Computed values

When the reaction C6H6 → C6H5* + H* (by C-H scission) on bare Cu(111) slab (0.88 nm² cell, gas at 10 Pa) is calculated with transition-state theory on r2SCAN+rVV10 (remark: this method missed its lab check on sticking probabilities; assumes that the H is carried off), the log₁₀ of the net reaction rate per surface site (s⁻¹) at 150 °C, side reactions ignored is -6.1, the log₁₀ of the net reaction rate per surface site (s⁻¹) at 250 °C, side reactions ignored is -4.6, the log₁₀ of the net reaction rate per surface site (s⁻¹) at 350 °C, side reactions ignored is -3.5 and the log₁₀ of the net reaction rate per surface site (s⁻¹) at 450 °C, side reactions ignored is -2.7. When a pair made of the F interstitial and the C interstitial in Si (charge 0, spin 1/2, about Cs symmetry, nucleus: Si with 4 Si at 2.32 to 2.36 Å, 3.29 Å from the atom with the most spin, mean of 2 alike) is calculated with r2SCAN on HSE06 geometries (remark: sensitive to the k-mesh), the N↑ − N↓ in the atom's Voronoi cell is 0.034 electrons. We ran rev-vdW-DF2//r2SCAN+rVV10 on trimethylaluminium adsorbed on a full inhibitor layer of acetic acid (bound by AcOH + OH* → C2H3O2* + H2O; 3.4 per nm²) on amorphous SiO2 with 4.1 OH per nm² (1.45 nm² cell) (remark: not checked against measurements; one patch of a glass that a learned potential made; the slab has a lower form) and found that its non-dissociative adsorption energy (negative if bound) is -1.06 eV. We ran RPBE-D3//r2SCAN+rVV10 on O₃ on hydroxylated α-Al₂O₃(0001) with 15.3 bridging OH per nm² (coverage 0.73 per nm², intact) (remark: not checked against measurements; the gap nearly closes, so it's sensitive to the cell and method) and found that its ΔE_ads (negative means binding) is -0.38 eV. We ran r2SCAN+rVV10 on dual cation-doped m-ZrO₂ (P21/c) with Y on 12.5% and Ce on 6.25% of cation sites and charge-compensating vacancies on 3.12% of O sites (stress-free, one quasi-random Zr26Y4Ce2O62 cell) (remark: not checked against measurements; the polar phase is strongly distorted) and found that its energy difference from the polar Pca2_1 phase, E − E(Pca2_1) is 9.2 meV per formula unit. We ran r2SCAN+rVV10 on a substrate-free HfO₂ film 7 cation layers thick, cut parallel to the (001) plane of the tetragonal P42/nmc crystal (indexed on a 3.6 × 3.6 × 5.2 Å cell, bare) (remark: not checked against measurements; the k-mesh can miss a band edge) and found that its electron affinity (EA) based on the bulk conduction band edge, averaged over the top and bottom surfaces is 3.17 eV. When an O vacancy (charge +1; the missing O was bonded to 2 In and 2 Zn; nearest metals In at 2.0 Å, Zn at 2.1 Å, In at 2.5 Å, Zn at 2.6 Å and Zn at 3.4 Å) in amorphous In-Zn oxide (In:Zn = 1:5) is calculated with LAK on r2SCAN geometries (remark: not checked against measurements; a learned potential made the glass; it may ionize in a larger cell; this form is never the stable one in HSE06), the standard deviation σ of the entire In, Ga and H hyperfine pattern in ESR is 415.9 mT, the overall ESR hyperfine broadening from In, Ga and H nuclei (standard deviation σ, single dominant nucleus excluded) is 14.1 mT and the spin participation ratio (as a fraction of a cell of about 150 atoms) is 0.051. We ran scalar-relativistic MP2 on the Sc + Ta system (two neutral atoms in free space) (lowest electronic state found, head-on collision, by centre-of-mass energy) (remark: not checked against measurements) and found that its minimum interatomic separation R_min in a collision at 300 eV is 0.835 Å, its minimum interatomic separation R_min in a collision at 1000 eV is 0.612 Å and its minimum interatomic separation R_min in a collision at 3000 eV is 0.4377 Å. When a Zn atom (bonded to 3 O; to 4 O without the defect; 2.68 Å from the defect) at an O vacancy (charge +2; the missing O was bonded to 1 In and 2 Zn; nearest metals Zn at 2.6 Å, Zn at 2.7 Å, In at 3.1 Å, Zn at 3.5 Å and Ga at 3.6 Å) in amorphous InGaZnO₄ cooled from the melt at 270 K/ps is calculated with LAK on r2SCAN geometries (remark: such values missed their lab check; a learned potential made the glass; includes a lasting rearrangement of the glass), the nuclear quadrupole coupling constant C_Q of ⁶⁷Zn is 53.2 MHz. When Sn migration by the interstitial mechanism in zinc-blende GaAs (space group F-43m) (path: the lowest for long-range travel, charge +2) is calculated with DFT-r2SCAN (remark: a rival form or path lies close; this method missed its lab check), the migration volume (positive if pressure raises the barrier) is -0.8 Å³, the strain derivative of the migration barrier for biaxial strain in the (001) plane (tensile positive), minimum over orientations is -16 meV/%, the rate of change of the diffusion barrier with equibiaxial tensile strain in the (001) plane, highest value over orientations is 45 meV/%, the lower limit over orientations of the slope of hopping barrier versus tensile strain, uniaxial loading along [110] is -15 meV/% and the maximum strain derivative of the migration barrier over orientations, uniaxial stress along [110] (tensile strain positive) is 37 meV/%. When W(OH)(ads) → WO(ads) + H(ads) on the W(110) surface is calculated with r2SCAN+rVV10//rev-vdW-DF2 (remark: this method puts whole depositions too far uphill), the reaction energy for separately adsorbed reactants and products is -0.62 eV. When the Mo(PF₃)₄* fragmentation step giving Mo(PF₃)₃* + PF₃* on an Mo(110) slab is calculated with rev-vdW-DF2 (remark: this method puts whole depositions too far uphill), the reaction energy for separately adsorbed reactants and products is -0.70 eV. When Mo at the Σ13 (31-40)[0001] symmetric tilt grain boundary in hcp Ru (most stable site, one solute atom per 0.83 nm²) is calculated with DFT-r2SCAN, the nearest Ru neighbor distance of the Mo solute is 2.67 Å, the Bader charge of solute Mo is 0.81 e, the atomic magnetic moment of the Mo solute, Hirshfeld partitioning is 0.00 μB and the Voronoi polyhedral volume of the Mo solute atom is 16.1 Å³. We ran HSE06 on r2SCAN geometries on an In atom (bonded to 5 O; to 6 O without the defect; 3.18 Å from the defect) at an O vacancy holding two H (charge 0; as two H on metals; the missing O was bonded to 4 In; nearest metals In at 2.1 Å, In at 2.4 Å, In at 2.7 Å, In at 2.8 Å and In at 3.5 Å) in a-In₂O₃ (remark: such values missed their lab check, which had only other elements; a learned potential made the glass; includes a lasting rearrangement of the glass) and found that its nuclear quadrupole interaction constant C_Q(¹¹⁵In) is 188 MHz. We ran DFT-r2SCAN on Zn-site-doped ZnO (P63mc, [Sb]/([Sb]+[Zn]) = 2.78%, N_Sb = 1.2×10²¹ cm⁻³) (periodic array of neutral dopants, at the undoped r2SCAN lattice, site symmetry 3m, no spin-orbit coupling) (remark: the same calculation in HSE06 missed its lab check; another form is close in energy, and other methods may prefer it) and found that its calculated change in E_g with doping (host-like valence edge to host-like conduction edge) is 0.419 eV. When a full inhibitor layer of dichlorodimethylsilane (bound by SiMe2Cl2 + H* → SiC2H6Cl* + HCl) on amorphous Si₃N₄ with 4.3×10¹⁴ cm⁻² NH₂ and 4.3×10¹⁴ cm⁻² NH (1.16 nm² cell, 2.6 molecules per nm²) is calculated with r2SCAN+rVV10 (remark: one patch of a glass that a learned potential made; the slab has a lower form), the slab highest occupied molecular orbital (HOMO) energy, E − E_vac is -5.22 eV and the conduction-band edge of the slab with respect to the vacuum level is -1.21 eV. When Fe at the Ni position in NiSi (space group #62) is calculated with DFT-r2SCAN (remark: not checked against measurements), the dissolution energy of Fe with elemental bulk Fe and Ni as reference states is 0.55 eV. We ran harmonic transition-state theory on optB88-vdW//rev-vdW-DF2 on the elementary step Al(C₂H₅)Br₂* → AlBr₂* + C₂H₅* on Al-terminated γ-phase TiAl(110) (remark: the same calculation in rev-vdW-DF2 missed its lab check on barriers) and found that its log10 of the forward rate coefficient in s⁻¹ at 200 °C is 9.1, its log10 of the forward rate coefficient in s⁻¹ at 300 °C is 9.7, its log10 of the forward rate coefficient in s⁻¹ at 400 °C is 10.1, its log₁₀(k_−1/s⁻¹), reverse step, per site with θ = 1 for each reacting adsorbate, T = 300 °C is 11.2 and its log10 of the reactive sticking probability at 300 °C is 0.0. We ran r2SCAN+rVV10 on a shorted capacitor of wurtzite Al0.67Sc0.33N (0001) between B-ended TiB2(0001) electrodes (8 cation planes thick, ordered alloy with zigzag chains of the rarer cation, AlB2-type TiB2 strained to fit the film, abrupt single-domain model, planes counted from the interface that the polarization points away from) (remark: not checked against measurements; the electrode is strained by up to 6.8%; an electrode reconstructed) and found that its plane-resolved DOS at E = E_F in cation plane no. 7 is 0.0072 per eV per cation and its plane-resolved DOS at E = E_F in cation plane no. 8 is 0.024 per eV per cation. When an As_2O≡Ga• centre near the interface of Al₂O₃ on Ga-terminated GaAs(001) (0.8 Å into the GaAs from interface 1, the upper cation-terminated (001) face of GaAs against Al2O3, total charge +1, reaction: Ga-H → bare Ga + H in a nearby bond) is calculated with DFT-r2SCAN (remark: one path at one site in one model; the bonds that change differ from those named; not checked against measurements), the energy of the transition state relative to the neutral passivated site alone and a hole at the valence edge of GaAs is 1.50 eV. We ran PBEsol on r2SCAN+rVV10 geometries on perovskite KNbO3 ((001) film at +1% biaxial strain, space group Amm2, pseudocubic axes a ≤ b) (remark: not checked against measurements) and found that its ⟨Z*_aa⟩ of K is 1.17 e, its average Born effective charge of K along the b axis is 1.17 e, its mean cc component of the Born effective charge tensor of K is 1.14 e, its ⟨Z*_aa⟩ of Nb is 7.35 e, its average Born effective charge of Nb along the b axis is 7.35 e and its mean cc component of the Born effective charge tensor of Nb is 8.86 e. When an O atom (bonded to 2 In and 2 Zn; 3.46 Å from the defect) at interstitial H (charge +1; as a hydroxyl; nearest metals In at 2.6 Å, In at 2.7 Å, In at 2.7 Å, In at 2.8 Å and In at 3.0 Å) in amorphous In-Zn oxide (In:Zn = 5:1) is calculated with DFT-r2SCAN (remark: such values missed their lab check; a learned potential made the glass), the ¹⁷O quadrupolar coupling constant C_Q is -2.60 MHz and the η_Q is 0.58. We ran DFT-r2SCAN on wurtzite Al₀.₈₃Sc₀.₁₇N doped with 12.5% In on the cation sites (stress-free, one quasi-random Al34Sc8In6N48 cell) (remark: the same calculation in r2SCAN+rVV10 missed its lab check) and found that its electronic dielectric constant in the basal plane is 4.86 and its ion-clamped dielectric constant parallel to c is 5.07. When a Si dangling bond (backed by two Si and one O) with added F near the interface of La-doped HfO2/SiO2 on Si(001) (0.4 Å into the Si from interface 4, the lower (001) face of Si against SiO2) is calculated with DFT-HSE06 (remark: one site in one model; the site was built around H, so may be tight; a lower structure may be missing; not checked against measurements), the binding energy with respect to atomic F (positive = exothermic binding), q = 0 → 0 is 6.19 eV, the binding energy referenced to a single F atom in vacuum (p-type limit with E_F at the Si VBM, positive for exothermic binding) is 5.94 eV, the binding energy relative to an isolated F atom with the Fermi level at Si midgap (positive = bound) is 6.19 eV and the energy gained on binding a free fluorine atom when the Fermi level lies at the conduction band minimum of silicon is 6.19 eV.